Relaxed structures from a DFT study of Ru on Ge's site in Ge4Se3S (P-1)

They can include metastable forms and reference structures, such as a clean host or a free molecule. Learned potentials proposed many of the starting structures, and made any amorphous part.

A periodic cell (31 Ge, 1 Ru, 8 S and 24 Se atoms, charge +2, net moment 2 μB), relaxed in DD-RSH-CAM:
64
Lattice="-11.7588 0.0165 -0.0215 3.5389 -2.9523 -10.8487 -3.7098 -11.5476 0.0072" pbc="T T T"
Ge -11.777 -13.401 -9.554
Ge -6.946 -7.685 -9.551
Ge -5.877 -13.435 -9.525
Ge -3.463 -10.553 -9.482
Ge -9.327 -10.546 -9.467
Ge -1.096 -7.664 -9.52
Ge -4.443 -4.811 -9.386
Ge 1.335 -4.775 -9.413
Se -9.465 -8.015 -9.261
Se -3.594 -8.015 -9.269
Se -8.358 -13.804 -9.176
Se -2.517 -13.804 -9.216
Se -5.974 -10.91 -9.23
Se -0.097 -10.895 -9.245
Se -7.002 -5.147 -9.247
Se -1.162 -5.141 -9.187
S -8.898 -10.889 -7.094
S -3.018 -10.917 -7.116
S -9.954 -5.12 -7.102
Se -7.636 -2.193 -7.078
Se -6.531 -7.976 -7.032
Se -0.659 -8.031 -6.996
S -4.064 -5.161 -7.028
Se -1.702 -2.247 -6.983
Ge -0.622 -10.577 -6.762
Ge -7.579 -4.721 -6.766
Ge -8.857 -13.28 -6.721
Ge -2.897 -13.313 -6.736
Ge -6.506 -10.515 -6.738
Ge -9.881 -7.55 -6.746
Ge -4.002 -7.599 -6.743
Ge -1.684 -4.797 -6.685
Ge -1.839 -7.055 -4.283
Ge -2.935 -1.337 -4.311
Ge -7.926 -6.9 -4.225
Ge -5.43 -3.996 -4.203
Ge -4.255 -9.867 -4.134
Ge -10.359 -9.59 -4.117
Ge 0.37 -3.8 -4.112
Se -10.652 -12.115 -3.878
Se -5.408 -6.523 -3.853
Se -11.207 -6.384 -3.884
Ru -13.131 -12.253 -3.752
S -7.952 -9.299 -3.835
S -3.023 -3.681 -3.8
S -9.116 -3.049 -3.837
S -1.855 -9.807 -3.702
Se -4.042 -12.334 -3.602
Se -2.42 -6.62 -1.76
Se -3.658 -0.688 -1.829
Se -4.903 -9.414 -1.691
Se -8.381 -6.284 -1.736
Se -6.031 -3.488 -1.722
Se -10.752 -9.26 -1.595
Ge -8.541 -3.756 -1.56
Se -11.851 -3.634 -1.588
Ge -7.435 -9.717 -1.506
Ge -6.138 -0.988 -1.499
Ge -4.939 -6.899 -1.368
Ge -2.6 -4.08 -1.406
Se -9.399 -0.704 -1.421
Ge -13.232 -9.65 -1.304
Ge -10.858 -6.707 -1.348
Ge -0.142 -1.183 -0.972

A periodic cell (31 Ge, 1 Ru, 8 S and 24 Se atoms, charge +4), relaxed in DD-RSH-CAM with forces of up to 0.11 eV/Å left:
64
Lattice="-11.7588 0.0165 -0.0215 3.5389 -2.9523 -10.8487 -3.7098 -11.5476 0.0072" pbc="T T T"
Ge -11.822 -13.418 -9.556
Ge -5.92 -13.423 -9.526
Ge -9.349 -10.607 -9.51
Ge -3.48 -10.54 -9.495
Ge -6.918 -7.823 -9.535
Ge -1.101 -7.662 -9.538
Ge -4.357 -4.814 -9.356
Ge 1.312 -4.715 -9.433
Se -0.117 -10.923 -9.266
Se -9.454 -8.073 -9.294
Se -8.385 -13.816 -9.173
Se -2.557 -13.789 -9.188
Se -5.981 -10.92 -9.202
Se -3.597 -7.995 -9.248
Se -6.924 -5.264 -9.223
Se -1.14 -5.138 -9.186
S -9.934 -5.14 -7.177
S -8.915 -10.897 -7.143
S -3.026 -10.917 -7.13
Se -7.661 -2.223 -7.09
Se -6.534 -8.01 -7.018
Se -0.642 -8.039 -7.026
S -4.037 -5.173 -6.996
Se -1.706 -2.274 -6.979
Ge -0.627 -10.585 -6.779
Ge -9.869 -7.576 -6.803
Ge -7.587 -4.727 -6.764
Ge -8.873 -13.281 -6.726
Ge -2.907 -13.295 -6.709
Ge -6.535 -10.542 -6.714
Ge -4.003 -7.631 -6.716
Ge -1.664 -4.814 -6.666
Ge -1.819 -6.972 -4.37
Ge -2.787 -1.388 -4.377
Ge -5.337 -4.013 -4.256
Ge -7.937 -6.82 -4.231
Ge -4.28 -9.938 -4.11
Ge -10.407 -9.466 -4.132
Ge 0.323 -3.744 -4.114
Se -10.749 -12.006 -3.945
Se -11.203 -6.329 -3.878
S -9.164 -2.985 -3.936
S -8.017 -9.189 -3.771
Se -5.422 -6.51 -3.825
Ru -13.174 -12.236 -3.691
S -1.876 -9.839 -3.688
S -2.965 -3.718 -3.74
Se -4.079 -12.356 -3.439
Se -3.758 -0.62 -1.865
Se -2.401 -6.713 -1.8
Ge -8.511 -3.647 -1.805
Se -4.953 -9.427 -1.67
Se -8.432 -6.112 -1.703
Se -6.065 -3.401 -1.742
Ge -6.17 -0.924 -1.671
Se -10.76 -9.174 -1.598
Se -11.788 -3.707 -1.565
Ge -7.462 -9.686 -1.462
Ge -13.184 -9.648 -1.354
Se -9.279 -0.853 -1.411
Ge -4.93 -6.922 -1.339
Ge -10.908 -6.61 -1.349
Ge -2.532 -4.176 -1.332
Ge -11.714 -1.358 -0.578

A periodic cell (31 Ge, 1 Ru, 8 S and 24 Se atoms, charge +1, net moment 1 μB), relaxed in DD-RSH-CAM:
64
Lattice="-11.7588 0.0165 -0.0215 3.5389 -2.9523 -10.8487 -3.7098 -11.5476 0.0072" pbc="T T T"
Ge -11.769 -13.403 -9.576
Ge -6.958 -7.671 -9.552
Ge -5.865 -13.436 -9.513
Ge -3.461 -10.563 -9.474
Ge -9.322 -10.541 -9.458
Ge -1.104 -7.664 -9.52
Ge -4.47 -4.805 -9.397
Ge 1.326 -4.807 -9.417
Se -3.602 -8.023 -9.257
Se -8.357 -13.798 -9.184
Se -2.508 -13.814 -9.244
Se -5.973 -10.909 -9.219
Se -0.091 -10.893 -9.237
Se -9.467 -8.01 -9.244
Se -7.027 -5.136 -9.242
Se -1.185 -5.14 -9.172
S -8.891 -10.892 -7.085
S -3.007 -10.93 -7.11
S -9.967 -5.118 -7.084
Se -7.64 -2.186 -7.092
Se -6.54 -7.978 -7.032
Se -0.662 -8.037 -6.991
S -4.09 -5.156 -7.035
Se -1.717 -2.247 -6.979
Ge -2.902 -13.341 -6.765
Ge -0.616 -10.582 -6.757
Ge -7.593 -4.711 -6.76
Ge -8.86 -13.284 -6.72
Ge -6.501 -10.517 -6.734
Ge -4.015 -7.589 -6.745
Ge -9.891 -7.543 -6.725
Ge -1.71 -4.795 -6.687
Ge -1.846 -7.072 -4.285
Ge -2.956 -1.304 -4.268
Ge -7.921 -6.908 -4.216
Ge -5.446 -3.98 -4.18
Ge -4.221 -9.859 -4.134
Ge -10.339 -9.612 -4.116
Ge 0.364 -3.812 -4.126
Se -10.604 -12.125 -3.858
Se -5.404 -6.512 -3.859
Se -11.212 -6.396 -3.885
Ru -13.091 -12.271 -3.774
S -7.931 -9.307 -3.827
S -3.035 -3.661 -3.812
S -9.119 -3.061 -3.837
S -1.825 -9.794 -3.705
Se -4.031 -12.333 -3.649
Se -2.417 -6.613 -1.766
Se -3.609 -0.704 -1.801
Se -4.872 -9.407 -1.692
Se -8.389 -6.289 -1.74
Se -6.028 -3.496 -1.718
Se -10.744 -9.258 -1.596
Ge -8.546 -3.755 -1.55
Se -11.866 -3.626 -1.616
Ge -7.406 -9.723 -1.496
Ge -4.929 -6.89 -1.376
Ge -10.864 -6.711 -1.352
Ge -2.606 -4.068 -1.426
Ge -6.117 -0.984 -1.447
Se -9.445 -0.689 -1.448
Ge -13.217 -9.658 -1.297
Ge -0.182 -1.151 -1.032

A periodic cell (31 Ge, 1 Ru, 8 S and 24 Se atoms, charge +3, net moment 1 μB), relaxed in DD-RSH-CAM:
64
Lattice="-11.7588 0.0165 -0.0215 3.5389 -2.9523 -10.8487 -3.7098 -11.5476 0.0072" pbc="T T T"
Ge -11.821 -13.39 -9.566
Ge -5.891 -13.441 -9.522
Ge -9.343 -10.574 -9.487
Ge -3.477 -10.554 -9.484
Ge -6.938 -7.765 -9.55
Ge -1.103 -7.667 -9.529
Ge -4.397 -4.822 -9.378
Ge 1.311 -4.73 -9.428
Se -0.118 -10.899 -9.265
Se -9.467 -8.044 -9.271
Se -3.6 -8.011 -9.278
Se -8.367 -13.82 -9.165
Se -2.554 -13.786 -9.203
Se -5.98 -10.921 -9.215
Se -6.964 -5.209 -9.242
Se -1.161 -5.142 -9.197
S -9.96 -5.12 -7.151
S -8.913 -10.896 -7.117
S -3.032 -10.921 -7.117
Se -7.653 -2.201 -7.101
Se -6.528 -7.988 -7.032
Se -0.664 -8.036 -7.007
S -4.051 -5.172 -7.02
Se -1.703 -2.271 -6.97
Ge -0.633 -10.588 -6.769
Ge -9.886 -7.558 -6.764
Ge -7.6 -4.714 -6.766
Ge -8.869 -13.284 -6.719
Ge -2.904 -13.307 -6.71
Ge -6.526 -10.526 -6.721
Ge -3.996 -7.622 -6.743
Ge -1.678 -4.814 -6.679
Ge -1.817 -6.977 -4.343
Ge -2.85 -1.354 -4.338
Ge -7.925 -6.861 -4.236
Ge -5.381 -4.004 -4.24
Ge -4.269 -9.908 -4.13
Ge -10.373 -9.516 -4.129
Ge 0.348 -3.749 -4.078
Se -10.705 -12.056 -3.937
Se -11.198 -6.345 -3.901
S -9.132 -3.03 -3.864
S -7.966 -9.256 -3.84
Se -5.409 -6.518 -3.842
S -3.002 -3.684 -3.754
Ru -13.161 -12.237 -3.708
S -1.866 -9.84 -3.71
Se -4.065 -12.341 -3.483
Se -3.724 -0.644 -1.854
Se -2.412 -6.644 -1.774
Se -6.05 -3.44 -1.752
Se -4.929 -9.422 -1.686
Se -8.38 -6.243 -1.735
Se -10.732 -9.239 -1.597
Ge -8.541 -3.728 -1.629
Ge -6.167 -0.959 -1.624
Ge -7.46 -9.689 -1.517
Se -11.806 -3.686 -1.533
Ge -4.933 -6.911 -1.359
Ge -10.86 -6.673 -1.361
Se -9.304 -0.724 -1.399
Ge -13.203 -9.649 -1.341
Ge -2.562 -4.127 -1.349
Ge -11.754 -1.29 -0.707

A periodic cell (31 Ge, 1 Ru, 8 S and 24 Se atoms, charge -2, net moment 2 μB), relaxed in DD-RSH-CAM:
64
Lattice="-11.7588 0.0165 -0.0215 3.5389 -2.9523 -10.8487 -3.7098 -11.5476 0.0072" pbc="T T T"
Ge -6.981 -7.69 -9.516
Ge -5.861 -13.486 -9.444
Ge -11.817 -13.386 -9.408
Ge -9.4 -10.626 -9.363
Ge -1.038 -7.628 -9.395
Ge -4.52 -4.834 -9.421
Ge 1.342 -4.66 -9.383
Se -8.416 -13.844 -9.256
Ge -3.382 -10.593 -9.328
Se -5.931 -10.921 -9.244
Se -9.475 -8.074 -9.193
Se -3.559 -8.028 -9.211
Se -7.05 -5.152 -9.223
Se -1.176 -5.066 -9.217
Se -2.482 -13.739 -8.862
Se -0.103 -10.96 -8.81
S -8.771 -10.996 -7.052
S -9.948 -5.169 -7.066
S -4.092 -5.166 -7.065
Se -6.509 -8.03 -7.03
Se -1.848 -2.193 -6.973
S -3.13 -10.797 -6.922
Se -0.691 -7.919 -6.927
Se -7.518 -2.321 -6.931
Ge -6.403 -10.587 -6.76
Ge -9.978 -7.564 -6.688
Ge -3.994 -7.566 -6.731
Ge -7.571 -4.865 -6.693
Ge -1.705 -4.698 -6.723
Ge -4.916 -1.863 -6.727
Ge -2.763 -13.092 -6.221
Ge -12.571 -10.772 -6.238
Ru -8.688 -1.357 -4.97
Ge -11.186 -3.991 -4.263
Ge -10.148 -9.822 -4.208
Ge -2.072 -6.836 -4.17
Ge -6.993 -12.618 -4.113
Ge -4.484 -9.627 -4.098
Ge -7.935 -6.9 -4.141
Ge -5.494 -3.903 -4.102
Se -10.064 -12.325 -3.96
S -8.847 -3.685 -4.002
Se -4.463 -12.175 -3.877
Se -11.295 -6.521 -3.864
S -7.805 -9.313 -3.777
S -2.082 -9.225 -3.842
Se -5.421 -6.459 -3.813
S -3.129 -3.484 -3.765
Se -9.377 -0.725 -2.551
Se -11.808 -3.553 -1.774
Se -10.772 -9.409 -1.739
Ge -13.273 -9.929 -1.634
Se -4.899 -9.309 -1.573
Se -8.398 -6.431 -1.648
Se -2.504 -6.389 -1.64
Ge -8.564 -3.846 -1.626
Se -6.015 -3.555 -1.64
Se -3.614 -0.622 -1.612
Ge 0.067 -1.029 -1.548
Ge -7.433 -9.639 -1.398
Ge -10.883 -6.878 -1.368
Ge -2.581 -3.845 -1.42
Ge -6.165 -1.004 -1.442
Ge -5.002 -6.771 -1.314

A periodic cell (32 Ge, 8 S and 24 Se atoms), relaxed in HSE06:
64
Lattice="-11.7588 0.0165 -0.0215 3.5389 -2.9523 -10.8487 -3.7098 -11.5476 0.0072" pbc="T T T"
Ge -11.742 -13.455 -9.52
Ge -5.854 -13.468 -9.503
Ge -6.957 -7.683 -9.536
Ge -1.069 -7.693 -9.509
Ge -4.515 -4.828 -9.451
Ge -9.311 -10.596 -9.443
Ge -3.423 -10.609 -9.427
Ge 1.368 -4.838 -9.426
Se -2.478 -13.856 -9.193
Se -8.352 -13.847 -9.217
Se -5.941 -10.942 -9.215
Se -0.07 -10.945 -9.194
Se -9.448 -8.066 -9.216
Se -3.562 -8.079 -9.209
Se -7.036 -5.158 -9.229
Se -1.152 -5.164 -9.208
S -8.844 -10.958 -7.078
S -2.97 -10.96 -7.058
S -9.933 -5.176 -7.083
S -4.065 -5.181 -7.081
Se -6.531 -8.021 -7.032
Se -0.649 -8.028 -7.009
Se -7.599 -2.248 -7.029
Se -1.73 -2.248 -7.004
Ge -7.55 -4.793 -6.753
Ge -8.792 -13.364 -6.728
Ge -2.921 -13.366 -6.702
Ge -12.35 -10.554 -6.731
Ge -6.468 -10.563 -6.737
Ge -9.89 -7.58 -6.723
Ge -4.015 -7.587 -6.721
Ge -1.687 -4.796 -6.727
Ge -8.962 -1.199 -4.151
Ge -3.084 -1.224 -4.154
Ge -10.199 -9.784 -4.122
Ge -4.322 -9.782 -4.108
Ge -7.89 -6.975 -4.135
Ge -2.014 -6.987 -4.116
Ge -11.296 -3.997 -4.133
Ge -5.421 -4.004 -4.13
Se -10.153 -12.328 -3.83
Se -4.271 -12.322 -3.816
S -7.826 -9.378 -3.781
S -1.946 -9.383 -3.757
Se -11.257 -6.537 -3.836
Se -5.373 -6.544 -3.828
S -8.916 -3.602 -3.787
S -3.038 -3.622 -3.784
Se -11.829 -3.618 -1.651
Se -9.399 -0.723 -1.652
Se -3.52 -0.724 -1.658
Se -10.735 -9.397 -1.644
Se -4.862 -9.407 -1.632
Se -8.328 -6.492 -1.642
Se -2.451 -6.499 -1.628
Se -5.942 -3.631 -1.646
Ge -13.244 -9.743 -1.41
Ge -7.379 -9.744 -1.413
Ge -8.465 -3.965 -1.422
Ge -2.592 -3.965 -1.412
Ge -10.819 -6.87 -1.337
Ge -4.947 -6.881 -1.328
Ge -6.008 -1.105 -1.336
Ge -0.137 -1.112 -1.324
